DFT results

## C at the Σ11 (332)[1-10] symmetric tilt grain boundary in bcc Mo, most stable site, one solute atom per 0.93 nm²
DFT (r2SCAN) results
distance between the carbon solute and its closest molybdenum neighbor: 2.07 angstrom
Bader charge of the carbon solute: -1.53 e
Voronoi cell volume of the C solute: 9.9 Å³